First-principles data

With PBEsol+DMFT, we obtain for SrNiMnGe<sub>2</sub> (I-4m2) (-0.5% (110) biaxial strain) a largest long-lived d-shell local moment in the paramagnetic state of 2.455 μB and a largest unscreened (instantaneous) d-shell local moment of 2.938 μB.
With PBEsol+DMFT, we obtain for LuNi<sub>5</sub> (P6/mmm) (+2% [0001] uniaxial strain) a largest long-lived d-shell local moment in the paramagnetic state of 0.181 μB, a largest unscreened (instantaneous) d-shell local moment of 1.033 μB and a mass enhancement m*/m of 1.784.
With PBEsol+DMFT, we obtain for VTe<sub>2</sub> (R3m) (pressurized to 0.5 GPa) a largest long-lived d-shell local moment in the paramagnetic state of 0.791 μB, a largest unscreened (instantaneous) d-shell local moment of 2.018 μB and a mass enhancement m*/m of 1.804.
With PBEsol+DMFT, we obtain for Fe<sub>3</sub>Tl<sub>2</sub>B<sub>2</sub> (Cmmm) a largest long-lived d-shell local moment in the paramagnetic state of 2.537 μB and a largest unscreened (instantaneous) d-shell local moment of 2.710 μB.
With PBEsol+DMFT, we obtain for MnAg<sub>2</sub> (C2/m) a largest long-lived d-shell local moment in the paramagnetic state of 3.875 μB and a largest unscreened (instantaneous) d-shell local moment of 3.941 μB.
Calculations on VPtS<sub>2</sub>Se<sub>2</sub> (Pm) (keeping the TaPtS<sub>2</sub>Se<sub>2</sub> lattice) with PBEsol+DMFT yield a largest long-lived d-shell local moment in the paramagnetic state of 1.037 μB, a largest unscreened (instantaneous) d-shell local moment of 1.972 μB and a mass enhancement m*/m of 2.344.
Calculations on RbPbRhF<sub>6</sub> (F-43m) (pressurized to 6 GPa) with PBEsol+DMFT yield a largest long-lived d-shell local moment in the paramagnetic state of 0.027 μB and a largest unscreened (instantaneous) d-shell local moment of 0.823 μB.
With PBEsol+DMFT, we obtain for 3R-NbS<sub>2</sub> (R3m) (pressurized to 4 GPa) a largest long-lived d-shell local moment in the paramagnetic state of 0.231 μB, a largest unscreened (instantaneous) d-shell local moment of 1.689 μB and a mass enhancement m*/m of 1.156.
With PBEsol+DMFT, we obtain for LiZrPdAl (F-43m) a largest long-lived d-shell local moment in the paramagnetic state of 0.007 μB and a largest unscreened (instantaneous) d-shell local moment of 0.826 μB.
Calculations on ZrMn<sub>2</sub>Pd<sub>9</sub> (P4/mmm) with PBEsol+DMFT yield a largest long-lived d-shell local moment in the paramagnetic state of 4.059 μB and a largest unscreened (instantaneous) d-shell local moment of 4.145 μB.
Calculations on Li<sub>2</sub>CrBr<sub>5</sub> (Cm) with PBEsol+DMFT yield a largest long-lived d-shell local moment in the paramagnetic state of 3.138 μB and a largest unscreened (instantaneous) d-shell local moment of 3.313 μB.
With PBEsol+DMFT, we obtain for Sc<sub>3</sub>IrRhPb (I4/mmm) (I4/mmm configuration, 100% heteroatomic pairs) a largest long-lived d-shell local moment in the paramagnetic state of 0.068 μB, a largest unscreened (instantaneous) d-shell local moment of 1.194 μB and a mass enhancement m*/m of 1.031.
Calculations on NiCo<sub>3</sub> (P4/mmm) with PBEsol+DMFT yield a largest long-lived d-shell local moment in the paramagnetic state of 1.287 μB, a largest unscreened (instantaneous) d-shell local moment of 1.734 μB and a mass enhancement m*/m of 3.523.
Calculations on VFeIrNi (Pmmm) (-0.5% biaxial strain in the (001) plane) with PBEsol+DMFT yield a largest long-lived d-shell local moment in the paramagnetic state of 0.939 μB, a largest unscreened (instantaneous) d-shell local moment of 2.000 μB and a mass enhancement m*/m of 1.912.
With PBEsol+DMFT, we obtain for CrSBr (C2/m) a largest long-lived d-shell local moment in the paramagnetic state of 3.142 μB and a largest unscreened (instantaneous) d-shell local moment of 3.348 μB.
Calculations on Co<sub>2</sub>NiPd (P2<sub>1</sub>/m) with PBEsol+DMFT yield a largest long-lived d-shell local moment in the paramagnetic state of 1.226 μB, a largest unscreened (instantaneous) d-shell local moment of 1.761 μB and a mass enhancement m*/m of 3.040.
With PBEsol+DMFT, we obtain for Nb<sub>3</sub>MnFe<sub>2</sub> (P4/mmm) a largest long-lived d-shell local moment in the paramagnetic state of 0.882 μB, a largest unscreened (instantaneous) d-shell local moment of 1.891 μB and a mass enhancement m*/m of 2.166.
Calculations on Ta<sub>2</sub>CrFeRu<sub>2</sub> (C2/m) with PBEsol+DMFT yield a largest long-lived d-shell local moment in the paramagnetic state of 0.934 μB, a largest unscreened (instantaneous) d-shell local moment of 2.043 μB and a mass enhancement m*/m of 1.544.
With PBEsol+DMFT, we obtain for RuGaCl<sub>6</sub> (R-3) (+1.5% (0001) biaxial strain) a largest long-lived d-shell local moment in the paramagnetic state of 0.905 μB and a largest unscreened (instantaneous) d-shell local moment of 1.467 μB.
Calculations on VS2 (P63/mmc) with PBEsol+DMFT yield a largest long-lived d-shell local moment in the paramagnetic state of 0.444 μB, a largest unscreened (instantaneous) d-shell local moment of 1.819 μB and a mass enhancement m*/m of 1.398.
Calculations on FeP (I4/mmm) with PBEsol+DMFT yield a largest long-lived d-shell local moment in the paramagnetic state of 1.058 μB, a largest unscreened (instantaneous) d-shell local moment of 1.974 μB and a mass enhancement m*/m of 2.284.
Calculations on Cr<sub>4</sub>AgZnSe<sub>8</sub> (F-43m) with PBEsol+DMFT yield a largest long-lived d-shell local moment in the paramagnetic state of 3.229 μB and a largest unscreened (instantaneous) d-shell local moment of 3.447 μB.
Calculations on Cr<sub>3</sub>Ge (Fm-3m) (-1% (111) biaxial strain) with PBEsol+DMFT yield a largest long-lived d-shell local moment in the paramagnetic state of 0.574 μB, a largest unscreened (instantaneous) d-shell local moment of 2.090 μB and a mass enhancement m*/m of 1.568.
With PBEsol+DMFT, we obtain for Al3NiPt (P3m1) a largest long-lived d-shell local moment in the paramagnetic state of 0.019 μB, a largest unscreened (instantaneous) d-shell local moment of 0.946 μB and a mass enhancement m*/m of 1.052.